DFT results

We ran B3LYP-D4/C-PCM on the first transition state in the wet etching of ZrO2 by F⁻(aq), modeled as Zr-O bond breaking in the Zr(OH)2F-OZr(OH)3 cluster (3 further explicit waters, etchant at 1 mol/L, a path on which the metal first binds the new group; at this point: Zr-F forms) and found that its Zr-O distance (bond to the leaving group) is 2.175 Å, its magnitude of the imaginary frequency is 72 cm-1, its Zr-F distance (forming bond) is 3.382 Å and its angle between the forming bond and the bond to the leaving group is 91 degrees.